DFT results

- Hf4AlSiC2 [P-6m2]: GGA-PBEsol E_f -0.80 eV per atom
- LiSi2As3 [Imm2]: GGA-PBEsol E_f -0.17 eV per atom